DFT results

Compound & Symmetry & System & Functional & Remark & Result \\
\hline
amorphous In-Ga-Zn-O (In:Ga:Zn = 2:1:1) & - & Ga atom (bonded to 4 O at 1.79 to 1.89 Å), no defects, quench #5 & HSE06 on r2SCAN geometries & such values missed their lab check; a learned potential made the glass; the sign means little, as η is near 1 & NQCC C_Q for Ga-71 14.3 MHz \\
gaseous Au(CNtBu)(CF3) (CF3 has SMILES F[C-](F)F) & - & from the crystal with space group P21/c, 8 formula units per primitive cell, an ordered model of a disordered crystal & rev-vdW-DF2 & - & permanent electric dipole moment (μ) 11.81 D; mean Au–C bond distance 2.012 angstrom \\
trigonal Pd$_2$Al$_3$ & P-3m1, #164 & Pd self-interstitial, in an interstitial hole (non-split), lowest formation energy among the sites found & r2SCAN + dilute-defect thermodynamics with r2SCAN vibrations & not checked against measurements & lg c$_d$ at thermal equilibrium, 400 °C, stoichiometric material, c$_d$ per lattice site -3.9; log10 c$_{eq}$ (per lattice site) at 400 °C, Al-rich by 0.2 at.% -4.9; log10 c$_{eq}$ (per lattice site) at 400 °C, Pd-rich by 0.2 at.% -2.5 \\
XeF2 adsorbed on Ir(111), with a quarter layer of O in fcc hollows (2×2) & - & coverage 0.98 per nm², intact & r2SCAN+rVV10 & not checked against measurements; at best metastable, as a reacted form is lower in r2SCAN+rVV10 & E$_{ads}$ (negative for stable adsorption) -0.47 eV \\
bare Ru(0001) versus amorphous SiO2 with 4.1 OH per nm² & - & initial uptake of (diisopropylamino)silane after the inhibitor aniline (100 Pa; a full layer wherever it stays), precursor at 10 Pa & transition-state theory on rev-vdW-DF2//r2SCAN+rVV10 (no better than guessing on published processes) & this method missed its lab check on sticking probabilities; first steps on ideal surfaces, not a film's selectivity; one patch of a glass that a learned potential made; the reference surface relaxed to a lower form; the slab has a lower form; this approach missed its lab check on selectivity; uptake on Ru(0001) may be too high & lg of the substrate-to-substrate uptake rate ratio, Ru(0001) divided by SiO$_2$, T = 150 °C 0.1; lg of the substrate-to-substrate uptake rate ratio, Ru(0001) divided by SiO$_2$, T = 250 °C 1.0; lg of the substrate-to-substrate uptake rate ratio, Ru(0001) divided by SiO$_2$, T = 350 °C 1.9 \\
isolated neutral F–Y atom pair & - & lowest electronic state found, relative to the separated-atom limit & scalar-relativistic LDA & not checked against measurements & interatomic potential at 0.45 Å 974.0 eV; interatomic potential at 0.5 Å 726.9 eV; interatomic potential at 0.6 Å 417.8 eV; interatomic potential at 0.7 Å 238.5 eV; interatomic potential at 0.8 Å 136.1 eV; interatomic potential at 0.9 Å 78.42 eV \\
one N2 molecule on free-standing monolayer 1H-MoS2 with one Mo vacancy & - & chemisorbed & r2SCAN+rVV10 & one such state, which may not be the lowest & N-N bond length in the molecule 1.246 Å; maximal single-atom displacement in the host sheet 0.48 angstrom; M$_{tot}$ (spin) 0.00 μ_B \\
TiN(111) slab capped by a complete O plane in place of the next N plane, with one O–H bond per three capping O atoms & - & surface Ti atom (bonded to 3 O, and to F of the adsorbate; 0.6 Å above the adsorbate-free surface's top heavy atom) beside adsorbed atomic F, at a coverage of 1.08/nm² & r2SCAN+rVV10 & an idealized termination; a bond of the surface opens & min. Ti-O bond distance 1.79 angstrom; longest Ti-O bond distance 1.97 angstrom; surface–adsorbate Ti–F bond length 1.78 angstrom \\
gaseous RuO2F & - & name: fluorodioxoruthenium & ωB97M-V//ωB97X-D3(BJ) & a ground state's spin is unsure & cation relaxation energy (E$_{relaxed}$ − E$_{neutral}$ geometry) -0.07 eV \\
intermediate minimum on the potential energy surface for the gas-phase ligand exchange WF$_6$ + TiCl$_4$ → WClF$_5$ + TiCl$_3$F & - & spin multiplicity 1, containing both the breaking and the forming bonds & r2SCAN-D4//ωB97X-D3(BJ) & not checked against measurements & enthalpy relative to the separated reactants at 298 K 49.0 kJ mol⁻¹ \\
reaction Rh(C2H4)2(Cp)* + O* → Rh(cyclo[CCHCHCHCH])(C2H4)2* + OH* on Rh(111) & - & - & harmonic transition-state theory on RPBE//rev-vdW-DF2 & - & log10(k$_f$/s⁻¹) at 200 °C, per site at unit coverages 1.3; log10(k$_f$/s⁻¹) at 300 °C, per site at unit coverages 3.4; log10(k$_f$/s⁻¹) at 400 °C, per site at unit coverages 4.9; log10 of the site-normalized backward rate constant in s⁻¹ at unit coverages, 300 °C -2.2 \\
gaseous Hf(N(CH3)2)3Cp & - & - & PBE0-D3(BJ) & - & molecular dipole 0.21 D; highest occupied molecular orbital energy -5.55 eV; calculated HOMO–LUMO separation 5.28 eV; zero-point vibrational energy 862.3 kJ mol⁻¹; entropy S°(T) at T = 298 K 610 J/(mol K) \\
gas-phase dissociative electron attachment e⁻ + RuCpMe(CO) → RuCp(CO)⁻ + CH3 & - & - & B2GP-PLYP-D3(BJ)//ωB97X-D3(BJ) & not checked against measurements & 0 K thermochemical limit for the reaction 1.21 eV \\
CaC2-type lanthanum carbide & - & r2SCAN-relaxed structure & r2SCAN + Boltzmann transport with a constant mean free path & this method missed its lab check & apparent charge-carrier density from the modulus of the mean Hall constant at 295 K 2.28 ×10²² cm⁻³; μ$_{Hall}$/ℓ (T = 295 K, MFP ℓ in nm) 2.17 cm²/(V s) \\
methylated a-SiO$_2$ slab modeling SiOCH, bearing 2.8 Si-CH$_3$ groups and 1.4 OH groups per nm² & - & HfCl4 adsorbed on a full inhibitor layer of acetic acid (bound by AcOH + OH* → C2H3O2* + H2O; 0.7 per nm²), slab cell with a surface area of 1.45 nm² & rev-vdW-DF2//r2SCAN+rVV10 & not checked against measurements; one patch of a glass that a learned potential made; the slab may have a lower form & energy of molecular adsorption, with negative values meaning bound -0.88 eV \\
fully strained (unrelaxed in-plane) epitaxial Co layer on Rh(110) & - & - & RPBE & the same calculation in r2SCAN+rVV10 missed its lab check on wetting; two layers have merged into one denser, buckled layer & layer 3 addition energy per atom, relative to the equilibrium bulk metal -0.09 eV \\